First-principles data

Formula; Space group; System; Method; Remark; Result
wurtzite GaN; P63mc; As on N's site next to Be on Ga's site, in its lowest form at each charge; DFT-HSE06; not checked against measurements; "relaxation volume (charge state +1, electron reservoir at the VBM) 9.0 Å^3; V_rel (q = +1, EF = CBM) 15.1 Å^3; strain derivative of the defect formation energy, dE_f/dε, for biaxial tension in the (001) plane, q = +1, EF at the VBM -117 meV/%; rate of change of the formation energy with uniaxial-stress tensile strain along [100], q = +1, Fermi energy at the valence band edge, lowest value over orientations -137 meV/%; max. dE_f/dε over orientations (uniaxial stress ∥ [100], tensile ε > 0, q = +1, EF = E_VBM) 78 meV/%"
α-alumina; R-3c, no. 167; Zn–Zn defect pair (Zn_Al–Zn_Al), in its lowest form at each charge; HSEsol; not checked against measurements; "relaxation volume (charge state -1, electron reservoir at the VBM) 9.1 Å^3; V_rel (q = -1, EF = CBM) 1.2 Å^3"
cubic scandium oxide; Ia-3, no. 206; N–H defect pair (N_O–H_i), in its lowest form at each charge; DFT-HSE06; "the pair may not be bound; not checked against measurements"; "relaxation volume (charge state +3, electron reservoir at the VBM) 10.0 Å^3; V_rel (q = +3, EF = CBM) 13.9 Å^3"
rutile tin dioxide; P4_2/mnm, no. 136; Al–Ta defect pair (Al_Sn–Ta_Sn), in its lowest form at each charge; DFT-HSE06; not checked against measurements; "relaxation volume of the defect with charge 0 -9.9 Å^3; strain derivative of the formation energy in charge state 0 under tensile biaxial strain in the (001) plane 105 meV/%; slope of defect formation energy vs. axial tensile strain, uniaxial stress in the [100] direction, q = 0 22 meV/%"
hafnium oxide; Pca2_1, no. 29; Mg–Ta defect pair (Mg_Hf–Ta_Hf), in its lowest form at each charge; DD-r2SCAN; not checked against measurements; "relaxation volume (charge state -2, electron reservoir at the VBM) 1.5 Å^3; V_rel (q = -2, EF = CBM) -2.1 Å^3"
hafnium silicate; I4_1/amd, no. 141; F–P defect pair (F_O–P_Si), in its lowest form at each charge; DFT-HSE06; not checked against measurements; "relaxation volume of the defect with charge 0 2.3 Å^3; strain derivative of the formation energy in charge state 0 under tensile biaxial strain in the (001) plane 9 meV/%; lowest slope of formation energy vs. tensile strain among defect orientations, uniaxial stress along [100], charge 0 -11 meV/%; rate of change of the formation energy with uniaxial-stress tensile strain along [100], q = 0, highest value over orientations 19 meV/%"
diamond cubic silicon; Fd-3m, no. 227; Pt–H defect pair (Pt_Si–H_i), in its lowest form at each charge; DD-r2SCAN; -; "relaxation volume of the defect with charge 0 1.3 Å^3; min. slope of formation energy vs. (001) biaxial tensile strain across orientational variants of the defect, charge 0 -22 meV/%; largest (most positive or least negative) strain derivative of the formation energy among defect orientations, (001) biaxial tension, q = 0 -4 meV/%; lowest slope of formation energy vs. tensile strain among defect orientations, uniaxial stress along [110], charge 0 -40 meV/%; rate of change of the formation energy with uniaxial-stress tensile strain along [110], q = 0, highest value over orientations 36 meV/%"
CuAu-I ordered In0.5Ga0.5As; -; substitutional Au on the Ga site, an ordered alloy, in its lowest form at each charge; DFT-r2SCAN; not checked against measurements; "relaxation volume (charge state -1, electron reservoir at the VBM) 3.8 Å^3; V_rel (q = -1, EF = CBM) -11.6 Å^3; strain derivative of the defect formation energy, dE_f/dε, for biaxial tension in the (001) plane, q = -1, EF at the VBM -51 meV/%; sensitivity of the formation energy to tensile strain along [100] of the tetragonal unit cell with transverse directions stress-free, charge state -1, EF = VBM -25 meV/%"
beta-Si3N4; P63/m; Ti on Si's site next to a vacancy of N, in its lowest form at each charge; DFT-r2SCAN; not checked against measurements; "relaxation volume (charge state -1, electron reservoir at the VBM) 3.6 Å^3; V_rel (q = -1, EF = CBM) 1.3 Å^3; strain derivative of the defect formation energy, dE_f/dε, for biaxial tension in the (001) plane, q = -1, EF at the VBM -80 meV/%; rate of change of the formation energy with uniaxial-stress tensile strain along [100], q = -1, Fermi energy at the valence band edge, lowest value over orientations -91 meV/%; max. dE_f/dε over orientations (uniaxial stress ∥ [100], tensile ε > 0, q = -1, EF = E_VBM) 20 meV/%"
alpha-quartz silica; P3_221, no. 154; C–Mg defect pair (C_Si–Mg_Si), in its lowest form at each charge; DFT-r2SCAN; not checked against measurements; "relaxation volume (charge state -1, electron reservoir at the VBM) 12.9 Å^3; V_rel (q = -1, EF = CBM) -2.0 Å^3"
cubic boron nitride; -; substitutional Mg on the B site, in its lowest form at each charge; HSEsol; not checked against measurements; "relaxation volume (charge state +1, electron reservoir at the VBM) 9.8 Å^3; V_rel (q = +1, EF = CBM) 10.3 Å^3; lowest (most negative or least positive) strain derivative of the formation energy among defect orientations, (001) biaxial tension, charge state +1, Fermi level at the valence band maximum -418 meV/%; largest (most positive) strain derivative of the formation energy among defect orientations, (001) biaxial tension, charge state +1, Fermi level at the valence band maximum -374 meV/%; rate of change of the formation energy with uniaxial-stress tensile strain along [110], q = +1, Fermi energy at the valence band edge, lowest value over orientations -234 meV/%; max. dE_f/dε over orientations (uniaxial stress ∥ [110], tensile ε > 0, q = +1, EF = E_VBM) -189 meV/%"
carbon; Fd-3m, no. 227; Sn–C defect pair (Sn_C–C_i), in its lowest form at each charge; DFT-r2SCAN; depends on the cell's size; "relaxation volume (charge state -1, electron reservoir at the VBM) 27.7 Å^3; V_rel (q = -1, EF = CBM) 26.9 Å^3; lowest (most negative or least positive) strain derivative of the formation energy among defect orientations, (001) biaxial tension, charge state -1, Fermi level at the valence band maximum -1611 meV/%; largest (most positive) strain derivative of the formation energy among defect orientations, (001) biaxial tension, charge state -1, Fermi level at the valence band maximum -958 meV/%; rate of change of the formation energy with uniaxial-stress tensile strain along [110], q = -1, Fermi energy at the valence band edge, lowest value over orientations -868 meV/%; max. dE_f/dε over orientations (uniaxial stress ∥ [110], tensile ε > 0, q = -1, EF = E_VBM) -418 meV/%"
alpha-quartz germanium dioxide; P3_121, no. 152; Hf–N defect pair (Hf_Ge–N_O), in its lowest form at each charge; DFT-r2SCAN; "the pair may not be bound; not checked against measurements"; relaxation volume of the defect with charge 0 17.3 Å^3
4H-silicon carbide; -; Ga–Si defect pair (Ga_Si–Si_C), in its lowest form at each charge; DFT-r2SCAN; "the pair may not be bound; not checked against measurements"; "relaxation volume (charge state -1, electron reservoir at the VBM) 19.5 Å^3; V_rel (q = -1, EF = CBM) 19.1 Å^3; strain derivative of the defect formation energy, dE_f/dε, for biaxial tension in the (001) plane, q = -1, EF at the VBM -459 meV/%; rate of change of the formation energy with uniaxial-stress tensile strain along [100], q = -1, Fermi energy at the valence band edge, lowest value over orientations -197 meV/%; max. dE_f/dε over orientations (uniaxial stress ∥ [100], tensile ε > 0, q = -1, EF = E_VBM) -177 meV/%"
zinc-blende gallium arsenide; F-43m, no. 216; Cu–Si defect pair (Cu_Ga–Si_Ga), in its lowest form at each charge; DFT-r2SCAN; -; "relaxation volume of the defect with charge 0 -8.7 Å^3; min. slope of formation energy vs. (001) biaxial tensile strain across orientational variants of the defect, charge 0 32 meV/%; largest (most positive or least negative) strain derivative of the formation energy among defect orientations, (001) biaxial tension, q = 0 71 meV/%; lowest slope of formation energy vs. tensile strain among defect orientations, uniaxial stress along [110], charge 0 2 meV/%; rate of change of the formation energy with uniaxial-stress tensile strain along [110], q = 0, highest value over orientations 67 meV/%"
Ti2AlC; P6_3/mmc, no. 194; argon trapped by the aluminum vacancy, Ar next to 6 Ti and 6 Al; DFT-r2SCAN; rough, from a coarse k-mesh; defect relaxation volume 5.1 Å^3
3C-gallium phosphide; -; substitutional Pd on the Ga site, in its lowest form at each charge; DD-r2SCAN; "the spin is unsure; not checked against measurements"; "relaxation volume (charge state -1, electron reservoir at the VBM) -1.0 Å^3; V_rel (q = -1, EF = CBM) 1.8 Å^3; lowest (most negative or least positive) strain derivative of the formation energy among defect orientations, (001) biaxial tension, charge state -1, Fermi level at the valence band maximum -34 meV/%; largest (most positive) strain derivative of the formation energy among defect orientations, (001) biaxial tension, charge state -1, Fermi level at the valence band maximum 27 meV/%; rate of change of the formation energy with uniaxial-stress tensile strain along [110], q = -1, Fermi energy at the valence band edge, lowest value over orientations -59 meV/%; max. dE_f/dε over orientations (uniaxial stress ∥ [110], tensile ε > 0, q = -1, EF = E_VBM) 25 meV/%"
zinc-blende ZnS; F-43m, no. 216; substitutional Sc on the Zn site, in its lowest form at each charge; DD-r2SCAN; not checked against measurements; "relaxation volume (charge state +1, electron reservoir at the VBM) 13.1 Å^3; V_rel (q = +1, EF = CBM) 23.0 Å^3; strain derivative of the defect formation energy, dE_f/dε, for biaxial tension in the (001) plane, q = +1, EF at the VBM -52 meV/%; first derivative of the defect formation energy with respect to tensile strain, [110] uniaxial stress, q = +1, Fermi level pinned at the top of the valence band -27 meV/%"
magnesium oxide; Fm-3m, no. 225; Ti–vacancy defect pair (Ti_Mg–V_Mg), in its lowest form at each charge; DFT-HSE06; not checked against measurements; "relaxation volume (charge state -2, electron reservoir at the VBM) 8.0 Å^3; V_rel (q = -2, EF = CBM) -12.6 Å^3"
bixbyite indium oxide; -; F–Zn defect pair (F_O–Zn_In), in its lowest form at each charge; DD-r2SCAN; not checked against measurements; "relaxation volume (charge state +1, electron reservoir at the VBM) -2.2 Å^3; V_rel (q = +1, EF = CBM) 3.5 Å^3"
zinc-blende indium phosphide; F-43m, no. 216; Cd–vacancy defect pair (Cd_In–V_P), in its lowest form at each charge; DD-r2SCAN; -; "relaxation volume (charge state +2, electron reservoir at the VBM) 22.7 Å^3; V_rel (q = +2, EF = CBM) 50.8 Å^3; strain derivative of the defect formation energy, dE_f/dε, for biaxial tension in the (001) plane, q = +2, EF at the VBM -92 meV/%; rate of change of the formation energy with uniaxial-stress tensile strain along [110], q = +2, Fermi energy at the valence band edge, lowest value over orientations -54 meV/%; max. dE_f/dε over orientations (uniaxial stress ∥ [110], tensile ε > 0, q = +2, EF = E_VBM) -36 meV/%"
zinc-blende cadmium telluride; F-43m, no. 216; P–vacancy defect pair (P_Te–V_Te), in the lowest form on its migration path; DFT-HSE06; not checked against measurements; "relaxation volume (charge state +1, electron reservoir at the VBM) 9.9 Å^3; V_rel (q = +1, EF = CBM) 23.7 Å^3"
Cu3Al; Pmmn, no. 59; C–vacancy defect pair (C_i–V_Cu), vacancy on the 4e Cu site, with the a axis shorter than b; DFT-r2SCAN; -; "relaxation volume in a 192-site supercell 4.6 Å^3; separation between the defect atom and its nearest Cu neighbour 1.91 Å; distance from the C defect atom to the center of the vacant site 1.69 Å; Q_Bader(C), defect atom -1.88 e"
θ-tantalum nitride; P-6m2, no. 187; Pt–vacancy defect pair (Pt_Ta–V_Ta), in the lowest form on its migration path; DFT-PBEsol; not checked against measurements; defect relaxation volume -1.2 Å^3
hexagonal lanthanum oxide; -; Zr–H defect pair (Zr_La–H_i), in its lowest form at each charge; DFT-HSE06; not checked against measurements; "relaxation volume of the defect with charge 0 3.4 Å^3; strain derivative of the formation energy in charge state 0 under tensile biaxial strain in the (001) plane 72 meV/%; lowest slope of formation energy vs. tensile strain among defect orientations, uniaxial stress along [100], charge 0 -11 meV/%; rate of change of the formation energy with uniaxial-stress tensile strain along [100], q = 0, highest value over orientations 24 meV/%"
beta-Ga2O3; C2/m; Fe on Ga's site next to Li on Ga's site, in its lowest form at each charge; DD-r2SCAN; not checked against measurements; "relaxation volume (charge state -2, electron reservoir at the VBM) 5.2 Å^3; V_rel (q = -2, EF = CBM) -9.1 Å^3"
ordered Hf0.5Zr0.5O2; Pc, no. 7; La–vacancy defect pair (La_Zr–V_O), an ordered alloy, in its lowest form at each charge; DFT-HSE06; not checked against measurements; "relaxation volume (charge state +1, electron reservoir at the VBM) 8.4 Å^3; V_rel (q = +1, EF = CBM) 10.2 Å^3; strain derivative of the defect formation energy, dE_f/dε, for biaxial tension in the (001) plane, q = +1, EF at the VBM -120 meV/%; first derivative of the defect formation energy with respect to tensile strain, [100] uniaxial stress, q = +1, Fermi level pinned at the top of the valence band -74 meV/%"
zincite (zinc oxide); -; substitutional vanadium on the Zn site, in its lowest form at each charge; DD-r2SCAN; not checked against measurements; "relaxation volume (charge state +3, electron reservoir at the VBM) 14.1 Å^3; V_rel (q = +3, EF = CBM) 21.5 Å^3; strain derivative of the defect formation energy, dE_f/dε, for biaxial tension in the (001) plane, q = +3, EF at the VBM -190 meV/%; first derivative of the defect formation energy with respect to tensile strain, [100] uniaxial stress, q = +3, Fermi level pinned at the top of the valence band -52 meV/%"
w-aluminum nitride; -; Zn–Zr defect pair (Zn_Al–Zr_Al), in its lowest form at each charge; DD-r2SCAN; not checked against measurements; "relaxation volume of the defect with charge 0 12.0 Å^3; strain derivative of the formation energy in charge state 0 under tensile biaxial strain in the (001) plane -306 meV/%; lowest slope of formation energy vs. tensile strain among defect orientations, uniaxial stress along [100], charge 0 -110 meV/%; rate of change of the formation energy with uniaxial-stress tensile strain along [100], q = 0, highest value over orientations -107 meV/%"